Calculated properties

| crystal | space group | system | theory | remark | result |
|---|---|---|---|---|---|
| wurtzite AlN | P6<sub>3</sub>mc | point defect C<sub>Al</sub>, total spin moment of 0 μB in the -1 charge state and 1 μB in the -2 charge state, with a metastable structure in the -1 charge state | HISS | it has rearranged away from the named sites; one charge is never the lowest (negative U); one vibration describes it poorly; such barriers missed their lab check, and real ones can be far lower | classical barrier to electron trapping by the defect in charge state -1, from configuration-coordinate curves 0.58 eV |
| β-Si<sub>3</sub>N<sub>4</sub> | - | Ti<sub>Si</sub>-H<sub>i</sub> complex, total spin moment of 1 μB in the 0 charge state and 0 μB in the -1 charge state, with a metastable structure in the -1 charge state | HISS | a lower electronic state was found; such barriers missed their lab check, and real ones can be far lower | classical barrier to electron trapping by the defect in charge state 0, from configuration-coordinate curves 0.02 eV; Marcus barrier for conduction-band electron capture by the 0 charge state 0.00 eV |
| beta-Ga<sub>2</sub>O<sub>3</sub> | - | point defect P<sub>O</sub>, O site type: 3 × Ga at mean 1.91 Å, spin polarization 0 μB at q = +1 and 1 μB at q = 0, metastable minimum used for q = +1 | HSE | a lower electronic state was found; one charge is never the lowest (negative U); one vibration describes it poorly; from an extrapolated curve; such barriers missed their lab check, and real ones can be far lower | classical barrier to electron trapping by the defect in charge state +1, from configuration-coordinate curves 0.36 eV; Marcus barrier for conduction-band electron capture by the +1 charge state 0.16 eV |
| 4H-SiC | P6<sub>3</sub>mc | v<sub>C</sub>-H<sub>i</sub> complex, at the k site of C, total magnetic moment 1 μ_B for q = 0 and 0 μ_B for q = -1 | r²SCAN | from an extrapolated curve; such barriers missed their lab check, and real ones can be far lower | classical hole trapping barrier from configuration-coordinate potential energy curves, defect charge -1 before capture 1.75 eV |
| HfZrO<sub>4</sub> | Pc | point defect Si<sub>Hf</sub>, total magnetic moment 1 μB for q = -1 and 0 μB for q = -2 | r²SCAN | a lower electronic state was found; the host also self-traps holes; such barriers missed their lab check, and real ones can be far lower | classical hole trapping barrier from configuration-coordinate potential energy curves, defect charge -2 before capture 1.84 eV |
| rutile (TiO<sub>2</sub>) | - | point defect Rh<sub>Ti</sub>, total magnetic moment 1 μB for q = 0 and 0 μB for q = -1 | DD-r2SCAN | depends on the cell's size; such barriers missed their lab check, and real ones can be far lower | classical barrier to electron trapping by the defect in charge state 0, from configuration-coordinate curves 0.91 eV; Marcus barrier for conduction-band electron capture by the 0 charge state 0.87 eV |
| hexagonal La2O3 | P-3m1 | Bi on La's site, net spin 0 μB at charge 0 and 1 μB at charge -1, in a metastable form at charge 0 | HSE | one charge is never the lowest (negative U); from an extrapolated curve; such barriers missed their lab check, and real ones can be far lower | classical barrier to electron trapping by the defect in charge state 0, from configuration-coordinate curves 0.02 eV; Marcus barrier for conduction-band electron capture by the 0 charge state 0.01 eV |
| zinc-blende GaAs | - | Cu<sub>Ga</sub>-H<sub>i</sub> complex, total magnetic moment 1 μB for q = 0 and 0 μB for q = -1 | HSE | from an extrapolated curve; such barriers missed their lab check, and real ones can be far lower | classical hole trapping barrier from configuration-coordinate potential energy curves, defect charge -1 before capture 0.05 eV; Marcus hole-capture barrier, q = -1 0.03 eV |